First-principles data

Within MVS, Ba₂La₂O₅ [C2/m, #12] is found to have a calculated smallest direct gap of 3.498 eV.